DFT results

We ran PBEsol on a single adatom of Co on Al(111) with one quarter of its top-layer sites taken by Zn (remark: not checked against measurements; a lower site may have been missed; the adatom is metastable, as it's lower once it enters or rearranges the surface; functionals disagree on its spin; the added element's arrangement is assumed) and found that its hopping diffusion barrier in the easiest direction is 0.411 eV and its barrier for exchange with a surface atom is 0.299 eV.
When a single F adatom on Mg(0001) is calculated with RPBE (remark: the same calculation in r2SCAN+rVV10 missed its lab check on barriers), the hopping diffusion barrier in the easiest direction is 0.174 eV.
When a single Mn adatom on Ti(0001) is calculated with r2SCAN+rVV10 (remark: this method missed its lab check on barriers; functionals disagree on its spin), the hopping diffusion barrier in the easiest direction is 0.076 eV.
When a single Al adatom on uncoated InAs(110) is calculated with rev-vdW-DF2 (remark: the same calculation in r2SCAN+rVV10 missed its lab check on barriers; the adatom is metastable, as it's lower once it enters or rearranges the surface), the hopping diffusion barrier in the easiest direction is 0.361 eV and the hopping diffusion barrier in the second easiest direction is 0.684 eV.
When a single Zr adatom on monolayer 1T-ZrS2 is calculated with r2SCAN+rVV10 (remark: this method missed its lab check on barriers; may depend on the cell and k-mesh; assumes that the spin changes freely along the path), the hopping diffusion barrier in the easiest direction is 1.036 eV.
We ran r2SCAN+rVV10 on a single adatom of W on Mo(110) with one quarter of its top-layer sites taken by Ta (remark: not checked against measurements; the added element's arrangement is assumed) and found that its hopping diffusion barrier in the easiest direction is 1.319 eV.
When a single In adatom on Pd(100) is calculated with PBEsol (remark: the same calculation in r2SCAN+rVV10 missed its lab check on barriers), the hopping diffusion barrier in the easiest direction is 0.665 eV and the barrier for exchange with a surface atom is 0.957 eV.
When a single N adatom on bare RuAl(110) is calculated with RPBE (remark: the same calculation in r2SCAN+rVV10 missed its lab check on barriers), the hopping diffusion barrier in the easiest direction is 1.126 eV.
We ran r2SCAN+rVV10 on an isolated Ni adatom on Rh(111) (remark: this method missed its lab check on barriers; the slab's magnetism may be an artefact) and found that its hopping diffusion barrier in the easiest direction is 0.187 eV.
When a single V adatom on monolayer 1T-HfS2 is calculated with r2SCAN+rVV10 (remark: this method missed its lab check on barriers; relaxed in another spin state, of nearly the same energy; may depend on the cell and k-mesh), the hopping diffusion barrier in the easiest direction is 0.751 eV.
When a single W adatom on Cu(100) with Ga in a quarter of its top layer is calculated with r2SCAN+rVV10 (remark: not checked against measurements; the adatom is metastable, as it's lower once it enters or rearranges the surface; functionals disagree on its spin; the added element's arrangement is assumed), the hopping diffusion barrier in the easiest direction is 0.692 eV and the barrier for exchange with a surface atom is 0.359 eV.
When a single Pt adatom on uncoated ZrN(100) is calculated with rev-vdW-DF2 (remark: the same calculation in r2SCAN+rVV10 missed its lab check on barriers; the program warned about an electronic state), the hopping diffusion barrier in the easiest direction is 0.210 eV.
When a single Co adatom on Pt(111) under 1.5% of biaxial compression is calculated with PBEsol (remark: not checked against measurements), the hopping diffusion barrier in the easiest direction is 0.223 eV.
When a lone Cu atom adsorbed on Au(111) with both in-plane lattice constants expanded by 3% is calculated with RPBE (remark: not checked against measurements), the hopping diffusion barrier in the easiest direction is 0.078 eV and the barrier for exchange with a surface atom is 0.237 eV.
When a single tin atom on the TiN(111) surface capped by a full NH monolayer at the lattice sites of the next nitrogen layer is calculated with RPBE (remark: the same calculation in r2SCAN+rVV10 missed its lab check on barriers; an idealized termination), the hopping diffusion barrier in the easiest direction is 0.478 eV.
When an isolated Cr adatom on Os(0001) is calculated with r2SCAN+rVV10 (remark: this method missed its lab check on barriers; functionals disagree on its spin), the hopping diffusion barrier in the easiest direction is 0.198 eV.
When Mn₁ on 3% biaxially strained (tensile) graphene is calculated with r2SCAN+rVV10 (remark: this method missed its lab check on barriers), the hopping diffusion barrier in the easiest direction is 0.130 eV.
We ran r2SCAN+rVV10 on a single Ge adatom on monolayer WS2 (remark: this method missed its lab check on barriers) and found that its hopping diffusion barrier in the easiest direction is 0.429 eV.
When an isolated Nb adatom on Ir(111) is calculated with PBEsol (remark: the same calculation in r2SCAN+rVV10 missed its lab check on barriers), the hopping diffusion barrier in the easiest direction is 0.514 eV.
When a single Si adatom on monolayer h-BN is calculated with HSE06//r2SCAN+rVV10 (remark: the same calculation in r2SCAN+rVV10 missed its lab check on barriers), the hopping diffusion barrier in the easiest direction is 0.404 eV.
We ran PBEsol on Ir₁ on 1.5% biaxially strained (tensile) monolayer MoS₂ (remark: the same calculation in r2SCAN+rVV10 missed its lab check on barriers) and found that its hopping diffusion barrier in the easiest direction is 0.993 eV.
When an adsorbed Sn monomer on Si(100)-(2×1) with one Cl at each end of every surface dimer is calculated with HSE06//r2SCAN+rVV10 (remark: the same calculation in r2SCAN+rVV10 missed its lab check on barriers; the adatom is metastable, as it's lower once it enters or rearranges the surface; may depend on the cell and k-mesh), the hopping diffusion barrier in the easiest direction is 0.683 eV and the hopping diffusion barrier in the second easiest direction is 0.752 eV.
We ran r2SCAN+rVV10 on a lone Ru adatom on a double pseudomorphic Ag layer supported on Ru(0001) (remark: not checked against measurements; the adatom is only metastable, as it can enter the surface; the adatom is metastable, as it's lower once it enters or rearranges the surface; the added element's arrangement is assumed) and found that its hopping diffusion barrier in the easiest direction is 0.038 eV.